Simulation summary

## propene adsorbed on α-cristobalite SiO2(101) with 4.9 single silanols per nm², coverage 0.61 per nm², intact
r²SCAN+rVV10 results
deformation energy of the surface: 0.06 eV
deformation energy of the adsorbate: 0.00 eV
interaction energy of the deformed adsorbate and surface: -0.51 eV
nonlocal dispersion term of the adsorption energy: -0.18 eV